DFT results

tetragonal ordered Ge0.25Si0.75 (P-4m2), Si vacancy diffusion, path: the easiest / HSE06 on a learned potential's paths / migration barrier Em: 0.35 eV
rhombohedral Ca8AsP3I4 (R-3m), substitutional C on the P site / r²SCAN+rVV10 with HSE06 band edges / zero-phonon line energy E_ZPL for capture of a hole by the defect with charge -1: 1.15 eV / relaxation energy E_rel (hole capture, initial charge -1): 0.52 eV / average phonon energy ⟨ħω⟩ for hole trapping at a defect of charge -1: 24 meV / lower limit on the Huang–Rhys factor for hole capture by a center of charge -1: 21.5 / classical barrier height Eb for nonradiative h⁺ capture at q = -1: 0.19 eV / emission peak energy for radiative hole capture in charge state -1: 0.63 eV
alpha-BaZn2As2 (Pnma), substitutional Pr on the Ba site, in the growth that favours it most / r²SCAN with HSE06 band edges (remark: further charges may be stable) / midgap formation energy: 0.62 eV
triclinic C12H12CdCl2N2O2 (P-1), vacant H site, site 2i at 0.08 0.91 0.7, in equilibrium with the phases into which the crystal would decompose / r²SCAN+rVV10 with HSE06 band edges / midgap formation energy: 2.09 eV